compound & case & method & remark & result \\
\hline
am-InGaZnO$_{4}$ & O atom (bonded to 2 In and 1 Ga; 2.29 Å from the defect) at interstitial H (charge +1; as a hydroxyl; nearest metals Zn at 2.2 Å, Zn at 2.4 Å, In at 2.5 Å, Ga at 2.7 Å and Ga at 2.8 Å) & LAK on r²SCAN geometries & such values missed their lab check; a learned potential made the glass & nuclear quadrupole coupling constant C_Q of ¹⁷O 5.52 MHz \\
α-cristobalite SiO2(101) with 4.9 NH2 per nm² & band of the Si-N stretch of NH2 bonded to Si (mixed with the motion of the slab's own bonds; 7 modes per cell), 1.6 nm² cell & r²SCAN+rVV10 & such values missed their lab check in r2SCAN+rVV10; one of several forms of this termination & ω$_{harm}$ (lowest mode of the band) 870 cm⁻¹; harmonic frequency ω of the band's highest-frequency mode 891 cm⁻¹ \\